DFT results

optB88-vdW//r²SCAN+rVV10 predicts that the reaction HfCp(NMe2)3 → C11H22HfN3* + H* (by C-H scission; HfCp(NMe2)3 = (cyclopentadienyl)tris(dimethylamido)hafnium) at a full inhibitor layer of HCOOH (bound by HCOOH → CHO2* + ½ H2; 7.6 per nm²) on bare Ru(0001) surface (in-plane cell area 1.57 nm²) (remark: not checked against measurements; a product has no bond to the surface, and might desorb; the inhibitors move aside, over an unknown barrier) has a reaction energy (from the separated reactants to the adsorbed products) of 0.00 eV.
ωB97M-V/SMD//B3LYP-D4 gives the first transition state in the aqueous cleavage of the Si-F bond of Si(OH)3-F by H3PO4 (3 further explicit waters, etchant at 1 mol/L, associative path; at this point: Si-O forms) a Si-F Wiberg bond order (bond to the leaving group) of 0.58, an intrinsic atomic orbital charge on the central Si of 1.97 e, an intrinsic atomic orbital charge on the leaving F of -0.61 e and a Si-O Wiberg bond order (forming bond) of 0.20.